1. ZrO2 in Pca21, interstitial Pt: r²SCAN (remark: the guest may have taken a host atom's site; this charge state isn't settled) distance from the Pt atom to its nearest neighbour, O (charge -2) 2.35 Å
2. monoclinic gallium oxide, Pt<sub>i</sub> defect: DD-RSH-CAM (remark: this charge state isn't settled) distance from the Pt atom to its nearest neighbour, O (charge +5) 1.91 Å, distance from the Pt atom to its nearest neighbour, O (charge +4) 1.96 Å, distance from the Pt atom to its nearest neighbour, O (charge +2) 1.94 Å, distance from the Pt atom to its nearest neighbour, O (charge 0) 1.95 Å